Computed values

crystal & symmetry & functional & result \\
\hline
Cu6 P5 Sr2 & I4/mmm & DFT (r2SCAN) & plasma frequency along the a axis 3.2 eV; ω$_p$ (E ∥ c) 2.7 eV \\
Sn1 Tb1 Zn1 & P6$_3$/mmc & DFT (r2SCAN) & plasma energy ħω_p 2.3 eV; rms electron speed at E$_F$ 0.56 ×10⁶ m/s; Allen–Dynes logarithmically averaged phonon energy 13 meV; α²F(ω)/ω-weighted RMS phonon energy 15 meV; electron-phonon coupling constant λ times mean square phonon energy 29 meV²; median phonon energy weighted by α²F(ω)/ω 14 meV \\